First-principles data

alpha-quartz SiO2 (P3221), interstitial Ir, charge +2, spin 1/2, about C1 symmetry, nucleus: O with 2 Si at 1.61 to 1.62 Å, 3.5 Å from the atom with the most spin / DD-PBE0 on HSE06 geometries / ¹⁷O hyperfine coupling (A_xx + A_yy + A_zz)/3 -1.50 MHz / ¹⁷O anisotropic hfi parameter (A∥ − a)/2 -0.92 MHz / ¹⁷O C_Q -5.45 MHz / site spin magnetisation (Voronoi-cell integration) 0.008 electrons
4H-SiC, S-for-C substitution next to an As-for-Si substitution, 4H polytype, charge +1, C3v symmetry / HSE06 at r2SCAN's lattice / mean separation of the defect's sulfur atom from 3 neighbouring silicon atoms 2.141 Å
ScAl3 (#221), L12 structure, under a constant hydrostatic pressure of 4 GPa, in tension along [100], other stresses relaxed, stress and strain counted from the hydrostatic state / r2SCAN / lowest normal-mode frequency of a small supercell at tensile strain ε = 10% (centre-of-mass translations omitted, negative for an unstable mode) 3.50 THz / lowest normal-mode frequency of a small supercell at tensile strain ε = 12.5% (centre-of-mass translations omitted, negative for an unstable mode) 2.35 THz
gaseous PF2, name: phosphorus difluoride / binary-encounter-Bethe (BEB) theory on G0W0 levels//ωB97X-D3(BJ) (remark: this method missed its lab check) / maximum total EI cross section 5.27 Å²